{"compound": "amorphous In-Zn oxide (In:Zn = 1:1)", "system": "Zn atom (bonded to 4 O; 3.82 Å from the defect) at an O vacancy (charge 0; the missing O was bonded to 4 In; nearest metals In at 1.4 Å, In at 2.0 Å, In at 2.4 Å, In at 2.5 Å and Zn at 3.3 Å)", "method": "HSE06 on r2SCAN geometries", "remark": "such values missed their lab check; a learned potential made the glass", "⁶⁷Zn quadrupolar coupling constant C_Q [MHz]": -18.3}
{"compound": "Sb on Si's site near the interface of nitrided SiO2 on the polar faces of 4H-SiC", "system": "nitrided SiO2/4H-SiC interface 1 (Si face, (0001)), 3.1 Å into the 4H-SiC", "method": "HISS", "remark": "one site in one model; shallow levels aren't counted", "favoured charge state with the Fermi energy at the 4H-SiC VBM [e]": 1, "thermodynamically stable charge state with the Fermi level at the 4H-SiC CBM [e]": -1}
{"compound": "DB_In (back bonds to 2 P + 1 O) near the Al2O3/InP interface on the In-terminated (001) face of InP", "system": "0.4 Å into the InP from interface 2, the lower cation-terminated (001) face of InP against Al2O3, total charge +1, reaction: In-H + H on an anion → bare In + H2", "method": "hybrid DFT (HSE06)", "remark": "one path at one site in one model; the atom ends bonded to another, not bare; not checked against measurements", "reverse activation energy [eV]": 0.33, "ΔE = E_final − E_initial [eV]": 0.42}
{"compound": "a single Pd adatom on Al(111)", "method": "transition-state theory on PBEsol with r2SCAN+rVV10's prefactor", "remark": "the same calculation in r2SCAN+rVV10 missed its lab check on barriers; only a scale, as the barrier is under 3 kT", "single-path hopping rate in the most favorable direction at 25 °C [s⁻¹]": 6e+11, "single-path hopping rate in the most favorable direction at 100 °C [s⁻¹]": 7.9e+11, "single-path hopping rate in the most favorable direction at 250 °C [s⁻¹]": 1.1e+12, "single-path hopping rate in the most favorable direction at 400 °C [s⁻¹]": 1.3e+12}
{"compound": "MgZnO2(Pmc21):Si_Mg 12.5%, 2.6×10²¹ cm⁻³", "system": "long-range-ordered alloy, regularly spaced neutral dopants, constrained to the pristine r2SCAN cell, no SO coupling", "method": "HSE06 on r2SCAN geometries", "remark": "this method missed its lab check", "computed Δ(EC − EV) on doping for the host-like band edges [eV]": -0.539}
{"compound": "P-4m2 phase of Si3Ge with titanium substituted for 6.25% of its germanium atoms (7.5×10²⁰ dopants per cm³)", "system": "long-range-ordered alloy, regularly spaced neutral dopants, constrained to the pristine r2SCAN cell, no SO coupling", "method": "HSE06 on r2SCAN geometries", "remark": "not checked against measurements", "conduction band edge shift ΔEc on doping (lowest split level) [eV]": -0.079, "unfolded spectral weight of the lowest component of the split conduction band minimum [%]": 56, "doping-induced energy shift of the second level from the bottom of the split CB edge manifold [eV]": 0.295, "spectral weight (split conduction band edge, 2nd-lowest level) [%]": 31}
{"compound": "rutile tin dioxide", "space_group": "P42/mnm", "system": "Sn vacancy, M_tot = 2 μ_B at q = -2, M_tot = 1 μ_B at q = -3", "method": "DFT (r2SCAN)", "remark": "one charge is never the lowest (negative U); this method missed its lab check", "(-2/-3) triple acceptor level above the valence band [eV]": 1.34, "(-2/-3) triple acceptor level below the conduction band [eV]": 0.44}
{"compound": "interstitial hydrogen just below the rhodium (111) surface", "system": "H coverage of 1.8 atoms/nm², most favorable site 2.15 to 4.3 Å beneath the surface", "method": "r2SCAN+rVV10 on rescaled rev-vdW-DF2 geometries", "remark": "the slab may have a lower magnetic state", "incorporation energy of H with μ_H = ½ E(H2) (gas-phase molecule, negative if exothermic) [eV]": 0.30}
{"compound": "hafnium oxide", "system": "recoiling Hf atom, monoclinic (baddeleyite), β = 99° with a < b < c, 7-coordinated by O, N = 192, T = 0 K, recoil direction d = [0.39 -0.19 -1], 57° from the direction to a bonded neighbour, 1.2 Å miss distance from the O atom 3.5 Å ahead, one trajectory, recoil energy 42.8 eV", "method": "DFT (r2SCAN)", "remark": "not checked against measurements", "excess energy of the relaxed damaged cell over the undamaged cell [eV]": 2.84}
{"compound": "non-crystalline Ga-Zn oxide of metal composition Ga:Zn = 1:1", "system": "O atom (neighbours Ga at 1.81 Å (which has 4 O), Ga at 1.92 Å (5 O), Zn at 1.94 Å (4 O)), quenched, defect-free, sample ID 3, 1 eV broadening applied, energy calibrant: measured ZnO peak", "method": "r2SCAN with half a core hole", "remark": "not checked against measurements; a learned potential made the glass", "cross section at the 1st of 3 maxima in the O K-edge NEXAFS spectrum [Mb]": 1.16, "X-ray absorption cross-section σ at the 2nd of 3 O K-edge peaks [Mb]": 0.97, "O K-edge absorption cross section at the 3rd of 3 peaks [Mb]": 0.96}
{"compound": "cubic Y2O3", "space_group": "Ia-3", "system": "Sb on Y's site, on the Y site with 6 O neighbours at a mean 2.28 Å, net spin 1 μB at charge +1 and 0 μB at charge 0", "method": "DFT (r2SCAN)", "remark": "one charge is never the lowest (negative U)", "ΔQ (+1/0) [amu^½ Å]": 2.80, "largest shift in atomic position between the relaxed +1 and 0 charge states [Å]": 0.33}
{"compound": "amorphous phase of In-Ga-Zn-O with 1:2:1 cation stoichiometry", "system": "O atom (neighbours Ga at 1.84 Å (which has 5 O), Ga at 1.87 Å (4 O), Zn at 2.33 Å (6 O)), quenched, defect-free, sample ID 7, 1 eV broadening applied, energy calibrant: measured ZnO peak", "method": "LAK with a full core hole on r2SCAN geometries", "remark": "not checked against measurements; a learned potential made the glass", "cross section at the 1st of 2 maxima in the O K-edge NEXAFS spectrum [Mb]": 1.13, "X-ray absorption cross-section σ at the 2nd of 2 O K-edge peaks [Mb]": 0.94}